Computed values

DFT-LDA run on TiInO3 (R3c) (remark: doubtful: it includes the strain energy of another functional's geometry) finished: E_mix (ref. Ti2O3 and In2O3, both R-3c) = 84.76 meV atom⁻¹
DFT-LDA run on TiIn3O6 (R3) (remark: doubtful: it includes the strain energy of another functional's geometry) finished: E_mix (ref. Ti2O3 and In2O3, both R-3c) = 48.96 meV atom⁻¹